Computed values

With r2SCAN-D4/SMD//B3LYP-D4, we obtain for water attack on cluster-modeled GaN (Ga(OH)F(H₂O)-NHGa(OH)₂(H₂O)) with Ga-N bond rupture in aqueous solution (3 further explicit waters, in pure water, hydrolysis) (remark: this method missed its lab check; includes the metal's uptake of water; the metal may hold too few waters; forms with a further bridge, which can be much lower, were left out) a Gibbs free energy of association of the separated reactants into the reactant complex at 25 °C of -14.7 kJ/mol, a transition-state Gibbs energy with respect to the separated reactants (Ga–N scission, 25 °C) of 39.2 kJ/mol and a relative free energy of the product complex (PC) at 25 °C, with the sum of the isolated reactants set to zero of -30.3 kJ/mol. With RPBE//r2SCAN+rVV10, we obtain for the reaction 1/2 F2(g) → F(surface) on F-saturated Si(111) (one F bonded to each top Si atom) after 10.4 F per nm² has been adsorbed (1.15 nm² cell) (remark: r2SCAN+rVV10 missed its lab check on metals; a rebuilt layer, which a real surface needn't reach) a mean ΔE_rxn from zero up to this coverage of -3.58 eV and an average reaction energy from 6.9 per nm² to this coverage of -3.88 eV. Calculations on an interstitial H defect in the near-interface region of an Al₂O₃/4H-SiC(0001) stack (2.4 Å into the amorphous Al2O3 from interface 2, the C face, (000-1), of 4H-SiC against Al2O3, bonded to 1 O at charge +1, bonded to 2 Al at charge -1) with r2SCAN (remark: one site in one model; one charge is only metastable; the H stays a proton, with its electrons on the stack's own atoms; its depth differs with its charge; the same calculation in HSE06 missed its lab check) yield an E_t − E_v (+1/0), 4H-SiC of 3.51 eV and an E_t − E_v (0/-1), 4H-SiC of -0.88 eV. Calculations on a single Pd adatom at a close-packed step of Ir(100) with transition-state theory on PBEsol with r2SCAN+rVV10's prefactor (remark: the same calculation in r2SCAN+rVV10 missed its lab check on barriers) yield a single-path rate of terrace migration by hopping at 25 °C of 0.00080 s⁻¹, a single-path rate of terrace migration by hopping at 100 °C of 1.1 s⁻¹, a single-path rate of terrace migration by hopping at 250 °C of 4000 s⁻¹ and a single-path rate of terrace migration by hopping at 400 °C of 380000 s⁻¹. With r2SCAN+rVV10, we obtain for a rearranged form of α-cristobalite SiO2(101) with NH2, after adsorbing 4.9 HF per nm² (1.63 nm² cell) (remark: from a provisional projection; the surface is metastable, as it has a lower form) a back-bond strength as mean ICOHP before modification, Si–O bonds that stay intact at surface Si bonding to 1 added F of -8.89 eV and a mean ICOHP of the intact Si–O back bonds after modification, for surface Si bonded to 1 added F of -9.25 eV. With HSE06, we obtain for the (Ti(Al)–Mg(Al)) defect complex in wurtzite AlN (charge -1, spin 1/2, about Cs symmetry, nucleus: Ti with 4 N at 1.90 to 2.09 Å, part of the defect and with the most spin) (remark: not checked against measurements) a ⁴⁷Ti quadrupolar coupling constant of 30.0 MHz and an EFG asymmetry parameter η of 0.72. With HSE06, we obtain for interstitial H in amorphous In-W-O with an In/W atomic ratio of 14/1 (156-atom sample no. 5, Fermi level at the conduction band minimum, against ½H2) (remark: a learned potential made the glass; the activation energy is too high, to judge by measurements on In-Ga-Zn oxides) a combined formation (lowest) and long-range migration energy, E_f + E_b, in the +1 charge state of -0.16 eV. Calculations on Sn on Si's site in RhSi (space group Pnma) with PBEsol on r2SCAN geometries (remark: not checked against measurements) yield a solution energy of Sn relative to bulk Sn and bulk Si of 1.57 eV. Calculations on the pre-reaction complex of the gas-phase protolysis Al(C₂H₅)₂Cl + HCl → Al(C₂H₅)Cl₂ + C₂H₆ (singlet) with PW6B95-D3(BJ)//ωB97X-D3(BJ) (remark: not checked against measurements) yield an enthalpy relative to the separated reactants at 298 K of -30.5 kJ/mol. Calculations on Si₂H₆(ads) → SiH₃SiH₂(ads) + H(ads) on Rh(111) at a F precoverage of 11.9 nm⁻² (1.01 nm² cell) with harmonic transition-state theory on RPBE//rev-vdW-DF2 (remark: an adsorbed state may be short-lived; it may split as it lands; the saddle has no imaginary mode on a rigid slab; may be too fast, as any rise to the separated fragments isn't counted; a reactant or product has no intact minimum; the reactant is unbound in this method, so this means little) yield a decadic logarithm of the forward rate coefficient in s⁻¹ at 200 °C of 10.7, a decadic logarithm of the forward rate coefficient in s⁻¹ at 300 °C of 11.1 and a decadic logarithm of the forward rate coefficient in s⁻¹ at 400 °C of 11.3. With transition-state theory on HSE06-D3(BJ)//r2SCAN+rVV10, we obtain for the ligand transfer F* + SiCl4 → Cl* + SiFCl3, which hands Cl to a top Zr atom (originally bonded to 6 F; already with 1 Cl in place of as many F) on β-phase ZrF₄(100) (1.54 nm² cell) (remark: r2SCAN+rVV10 missed its lab check on barriers) a base-10 logarithm of the forward rate per unoccupied site in s⁻¹, from the gas at 1 Torr, 150 °C of -4.5, a base-10 logarithm of the forward rate per unoccupied site in s⁻¹, from the gas at 1 Torr, 250 °C of -3.6, a base-10 logarithm of the forward rate per unoccupied site in s⁻¹, from the gas at 1 Torr, 350 °C of -2.9, a log10 of the rate constant (s⁻¹) from the adsorbed state at 150 °C of 0.9, a log10 of the rate constant (s⁻¹) from the adsorbed state at 250 °C of 2.9 and a log10 of the rate constant (s⁻¹) from the adsorbed state at 350 °C of 4.2. With HSE06 ΔSCF, we obtain for an N atom (bonded to 3 Ga at 1.84 Å; 2.3 Å from the defect's centre; 6.4 Å into the GaN from the interface at the N face (000-1) of GaN) at a Ga vacancy (charge -3; 4.2 Å into the GaN from the interface at the N face (000-1) of GaN) in a stack of Al₂O₃ on (0001) GaN (remark: atoms' shifts narrowly missed their lab check; one small model of the interface; the glass has partly ordered) a ΔE_B(N 1s) relative to the same atom in the defect-free system of -2.49 eV. With rev-vdW-DF2//r2SCAN+rVV10, we obtain for the reaction HF(g) → HF(surface, split or whole) on HF/GeO₂(110) (rutile, 8.4 molecules nm⁻² adsorbed on the clean surface) (1.07 nm² cell) (remark: not checked against measurements; sensitive to the slab's thickness) a mean ΔE_rxn from zero up to this coverage of -1.11 eV and an average reaction energy from 5.6 per nm² to this coverage of -0.61 eV. Calculations on an In atom (neighbours O at 2.03, 2.09, 2.13, 2.29 and 2.35 Å; nearest metal In at 3.13 Å; 2.31 Å from the defect) at an O vacancy (charge +2; the missing O was bonded to 3 In; nearest metals In at 2.0 Å, In at 2.3 Å, Zn at 3.3 Å, In at 3.3 Å and In at 3.6 Å) in amorphous ternary oxide containing indium and zinc in a mole ratio of 2 to 1 with HSE06 ΔSCF on r2SCAN geometries (remark: not checked against measurements; a learned potential made the glass; the structure isn't a minimum in HSE06; includes a lasting rearrangement of the glass; without the cell's charged background, about 0.2 eV higher per unit of positive charge) yield an In 3d core-level binding energy shift relative to the In average in the defect-free film of 0.21 eV. With PBEsol, we obtain for In diffusing interstitially in hafnon (HfSiO₄) (path: the lowest for long-range travel along one line, charge +1) (remark: not checked against measurements) an E_mig of 0.10 eV. Calculations on Sb(OH)₂-OSb(OH)₂ + H₃PO₄ in water, Sb-O bond cleavage (cluster model of the native oxide of an III-V compound of Sb) (3 further explicit waters, etchant at 1 mol/L, an alternative to the lowest path found, associative path) with PBE0-D3(BJ)/SMD//B3LYP-D4 (remark: this method missed its lab check; rough, as a constrained structure stands in for a saddle) yield a Gibbs free energy barrier at 25 °C (largest rise from the reactants or any preceding minimum) of 27.8 kJ/mol. With r2SCAN on r2SCAN+rVV10 geometries, we obtain for a surface Ti atom (bonded to 5 N, and to Cl of the adsorbate; level with the adsorbate-free surface's top heavy atom; one of 3 alike) beside intact adsorbed GaCl3 on bare TiN(100) (coverage 0.86 per nm²) (remark: partly dissociated, with a bond stretched by over 18%; at best metastable, as a reacted form is lower) a Ti Bader charge (ground state) of 1.89 e, a net Bader charge of the core-ionized titanium atom, core-hole charge included of 1.51 e and a full span of initial-state Ti 2p3/2 XPS shifts within the set of like atoms (highest − lowest) of 0.11 eV. With LDA on PBEsol geometries, we obtain for Ir₄₅Ta₃₀N₂₅ (amorphous) (melt-quenched) (remark: a learned potential made the glass) a g(E_F) of 0.50 states/(eV atom). With r2SCAN+rVV10, we obtain for the reaction Ti-O + NH3 → Ti-NH2 + H-O of one molecule with one Ti-O bond in non-crystalline TiSi₂O₆ (at one 1.82 Å bond picked for a low transition state, with the attacked Ti bonded to 4 O, and the leaving O to 2 Ti at an angle of 131° to the bond, before the molecule comes) (remark: a learned potential made the glass) a q_Bader(attacked Ti) of 2.29 e and a QTAIM charge of the leaving O atom of -1.12 e. With LAK on r2SCAN geometries, we obtain for Be-substituted GaP (F-43m, Ga-site dopant fraction 6.25%, dopant concentration 1.5×10²¹ cm⁻³) (periodic array of neutral dopants, at the undoped r2SCAN lattice, no spin-orbit coupling) (remark: not checked against measurements) a depth of the Fermi level below the VBM of 0.315 eV and a conduction band edge energy measured from the Fermi level of 2.561 eV. With HSE06, we obtain for V_Ge near the pseudomorphic Ge/Si(001) interface (3.6 Å into the Ge from interface 1, at a site bonded to 4 Ge) (remark: one site in one model) a total spin moment in charge state -1 of 1 μB, a minimum germanium–germanium separation across the vacancy in the -1 charge state of 2.79 Å and a largest atomic Hirshfeld spin population, on Ge, charge state -1 of 0.16 μB. With r2SCAN+rVV10//rev-vdW-DF2, we obtain for the reaction CH3* → CH2* + H* on Si-terminated C54-TiSi2(111) precovered with 10.3 CH3 per nm² (1.36 nm² cell) (remark: the same calculation in rev-vdW-DF2 missed its lab check on clean surfaces' barriers; the layer has a lower arrangement that the search missed; the surface itself rearranges; counts from the reactant's rearranged layer; may include a further rebuilding of the surface) an E_TS(covered) − E_TS(clean), both relative to the gas phase of 0.87 eV. Calculations on Zn₂SnO₄ (P₄₁₂₂) doped with 1.5×10^21 cm^-3 Sb on Zn sites (6.25% substitution) (periodic array of neutral dopants, site beside 4 O, at the undoped r2SCAN lattice, site symmetry 2) with r2SCAN (remark: not checked against measurements) yield an average first-shell distance around antimony of 2.133 Å, a shortest bond length around Sb of 2.072 Å, a largest distance from Sb to a nearest neighbor of 2.194 Å, an off-centre displacement of antimony of 0.05 Å, an average bond length of the replaced host atom before doping of 1.994 Å and an average linear lattice strain if the cell were allowed to relax of 0.846 %. With rev-vdW-DF2, we obtain for the AlHCl* → AlCl* + H* step on Al-terminated D0₂₃-ZrAl₃(110) (remark: this method missed its lab check) a forward activation barrier from the adsorbed reactant of 0.27 eV. Calculations on a surface Hf atom (bonded to 6 O, and to N of the adsorbate; 1.1 Å below the adsorbate-free surface's top heavy atom) beside intact adsorbed HNMe2 on OH-terminated m-HfO₂(001) (7.6 bridging OH nm⁻²) (coverage 0.95 per nm²) with PBEsol ΔSCF on r2SCAN+rVV10 geometries (remark: its lab check passed, but had no case like this; its calibration, in a metal, may not carry over; less sure for a transition metal in a compound) yield an E_B(Hf 4f7/2) (adsorbate-free surface E_vac = 0, calibrated to one experimental line) of 20.98 eV. Calculations on the reaction SiCl₂* → SiCl* + Cl* on Si-terminated Mo₃Si(110) precovered with 4.4 Cl per nm² (1.35 nm² cell) with rev-vdW-DF2 (remark: this method missed its lab check on clean surfaces' barriers; any barrier to entering the layer is left out) yield an E_a,app (from the gas-phase reactant) of -2.06 eV. With rev-vdW-DF2//r2SCAN+rVV10, we obtain for the reaction Zr(CH3)2* + 2 F* → Zr vacancy + ZrF2(CH3)2(g) at a top Zr atom (originally bonded to 6 F; already out on the surface, 6.4 Å from its lattice site) on m-ZrO₂(1̄11) fluorinated to 18.0 F per nm² (in a rebuilt form of the surface, 1.33 nm² cell) (remark: not checked against measurements; includes a rearrangement of the surface; the surface has many rebuilt forms, and lower ones may exist; the surface is metastable, as it has a lower form) an energy required for desorption of the etch product of 1.57 eV. Calculations on the aqueous oxidation of the Ge-Ge bond of GeH-Ge at a corner of a ten-atom cage cut from germanium and capped with H, as on a (111) face (a cluster model of germanium) by HO2⁻ (3 further explicit waters, etchant at 1 mol/L, multistep oxidation) with ωB97M-V/SMD//B3LYP-D4 (remark: this method missed its lab check; no saddle was found, so a constrained structure stands in for it; in ωB97M-V/SMD it lies below a neighboring minimum, so is no barrier from that side) yield a first transition-state free energy referenced to the reactants at infinite separation (germanium–oxygen bond formation, 25 °C) of 102.3 kJ/mol. Calculations on CH adsorbate on Al/Cu-terminated η2-CuAl(001) slab (axes b < c < a) with RPBE//rev-vdW-DF2 (remark: the same calculation in rev-vdW-DF2 missed its lab check) yield a ΔE_form (ref. CH₄(g) and H₂(g)) of 1.68 eV. Calculations on the reactant complex of the gas-phase ligand exchange NiH(tmeda)Cl + BH3 → NiH2(tmeda) + BH2Cl (triplet; tmeda: tetramethylethylenediamine) with r2SCAN-D4//ωB97X-D3(BJ) (ωB97X-V for some structures) (remark: not checked against measurements; a ground state's spin is unsure) yield an enthalpy relative to the separated reactants at 298 K of -200.5 kJ/mol. With RPBE-D3//r2SCAN+rVV10, we obtain for WF₆ at the β-Si₃N₄(0001) surface with Cl and NH densities of 6.0 and 6.0 per nm² (coverage 0.67 per nm², reacted: split into WF5Cl (with Cl from the surface, unbound) and F (on Si), 1 W-F bond opened) (remark: not checked against measurements; other products may be lower) a reactive adsorption energy relative to the gas-phase molecule (negative = exothermic) of -0.53 eV. With r2SCAN+rVV10, we obtain for Hf₀.₅Zr₀.₅O₂ in the monoclinic P21/c phase, Al substituting on 6.25% of cation sites and H on 3.12% of anion sites (stress-free, one quasi-random Hf15Zr15Al2O62H2 cell) an effective coordination of Al atoms of 5.3, an average bond length l_av of Al of 1.934 Å, an effective coordination of Hf atoms of 6.7, an average bond length l_av of Hf of 2.122 Å, an effective coordination of Zr atoms of 6.6 and an average bond length l_av of Zr of 2.131 Å.